First-principles data

1. CaMgSi2O6 glass, reaction Ca-O + H2 → Ca-H + H-O of one molecule with one Ca-O bond, at one 2.36 Å bond picked as typical, with the attacked Ca bonded to 6 O, and the leaving O to 1 Si, 1 Mg and 1 Ca at angles of 104° and 129° to the bond, with the molecule beside it, before it reacts: r²SCAN+rVV10 (remark: a learned potential made the glass) Bader charge of the attacked Ca 1.66 e, Bader charge of the leaving O -1.61 e, Bader charge of the molecule's attacking H 0.02 e, Bader charge of the transferred H -0.05 e